Simulation summary

We ran r²SCAN on SnCd4S3Te2 (I4mm) (at 0.5 GPa) and found that its volume strain ε_V is -0.972 %.
When GeCSi2O8 (P3) (at 5 GPa) is calculated with GGA-PBE, the volume strain ε_V is -6.724 %.
We ran GGA-PBE on ScNbO4 (P-4m2) (at 16 GPa) and found that its volume strain ε_V is -7.770 %.
When SnSi4C3Ge2 (R3m) (at 8 GPa) is calculated with LDA, the volume strain ε_V is -5.528 %.